DFT results

Crystal; Theory; Remark; Energy barrier of the proposed pathway from the adsorbed reactant [eV]
reaction Al(N(CH3)2)(Cp)* → Al(Cp)* + N(CH3)2* on Al/Cu-terminated η2-CuAl(001) (axes b < c < a); optB88-vdW//rev-vdW-DF2; "the same calculation in rev-vdW-DF2 missed its lab check; no saddle was found on the path"; 0.82